DFT results

- Rb2CuTaSe4 (space group Fddd): HISS calculated band gap 3.3 eV
- ScTeI (space group P3m1), two-dimensional structure, 4 ML: HSE06+D3(BJ) (remark: doubtful: the gap is so narrow that the bands may be crossed or inverted) calculated band gap 0.1 eV
- Cd8Mg2SeSTe8 (space group P1): HSE06 calculated band gap 1.7 eV
- La2SiBr2 (space group C2/m): PBEsol+D3(BJ)+SOC calculated band gap 0.2 eV
- BaSiTe3 (space group P-1), (010) face, 7.7-Å-thick slab: HSE12 calculated band gap 2.2 eV
- LaAuGe, (11-20) film, about 9 Å thick (on the ordered crystal's own axes), with Cd for the outermost Au: HSE06 calculated band gap 0.0 eV
- Cs2NaFeH6 (space group P-3m1), (11-20) face, 12.3-Å-thick slab: HSE06 calculated band gap 2.2 eV
- SrPdNiAl5 (space group Imm2), (010) face, 10.8-Å-thick slab: HSE06 calculated band gap 0.0 eV